DFT results

At the DFT (r2SCAN) level, PbGeS2 (P21/c) shows a magnetic moment of 0.00 μB per atom.
At the r2SCAN+rVV10 level, the (221) surface plane of TiNbRu2 intermetallic (#225) shows a work function of 4.13 eV.
At the r2SCANh level, Al2CS (#122) shows a magnetic moment of 0.00 μB per atom.
At the r2SCAN+U level, Li4Ni3Fe3Sn2O16 (#8) shows a formation energy of -1.61 eV per atom.
According to hybrid DFT (HSE06), Ca3Al3NbSi2O14 (P321) has a calculated least direct gap of 5.69 eV.
At the DFT (r2SCAN) level, alpha-PbBiVO5 shows a formation energy of -1.95 eV per atom.
According to DFT (r2SCAN), the (201) surface plane of SmNi2Sn2 intermetallic (#129) (non-spin-polarized) has a work function of 3.91 eV.
At the DFT (r2SCAN) level, a neutral Hf vacancy in ScHfRh2 (Fm-3m) shows a change of the net moment by a vacancy of 0.00 μB.
According to DFT (r2SCAN), copper gallium telluride (CuGa2Te4) (#121) has a formation energy of -0.30 eV per atom.
At the DFT (r2SCAN) level, CaGa4 intermetallic (#139) shows a volume of 19.8 Å³ per atom.
At the HSE06+D3 level, Ge3As2Te6 (#166) shows a calculated band gap of 0.13 eV.
According to DFT (r2SCAN), CuBe8Sn4Si3P16 (#82) has a volume of 18.2 Å³ per atom.